Simulation summary

Task: estimate the DFT-r2SCAN result for largely disordered HfRu in contact with amorphous ZrO2 (remark: a learned potential made the glass; this method failed its lab check).
Answer: effective work function (EWF) 3.652 eV

Q: What does r2SCAN+rVV10 give for a BeO (11-20)/InAs (110) stack?
A: The interface separation energy is 0.22 J/m², the closest atomic contact across the interface is 2.83 angstrom and the interface dipole is 0.04 eV.